First-principles data

When InScN2 (space group P-6m2) is calculated with HSE06, the energy relative to the P-3m1 order with 50% unlike pairs is 24.43 meV/atom.